* KInBr3 (R3): PET-MAD-S 1.6+D3(BJ) (machine-learned potential) G_VRH 7.04 GPa, isotropic Young's modulus in the Voigt–Reuss–Hill (VRH) scheme 18.69 GPa, C11 31.47 GPa, C12 16.94 GPa, C13 13.95 GPa, C33 18.70 GPa